{"formula": "rhombohedral BiSnSbTe₄", "sg": "#166", "xc": "LAK", "calculated direct band gap [eV]": 0.591}
{"formula": "orthorhombic Ru₃Pd", "sg": "#44", "xc": "PBEsol", "volume [Å³ per atom]": 13.6}
{"formula": "monoclinic Ni₄PtCo₂", "sg": "#12", "xc": "EAM (force field)", "volume [Å³ per atom]": 11.6}
{"formula": "bcc molybdenum", "xc": "PBE", "electronic density of states near the Fermi level (within about 0.2 eV) [states/eV per atom]": 0.632, "Fermi-surface average of v_F [10⁵ m/s]": 7.824}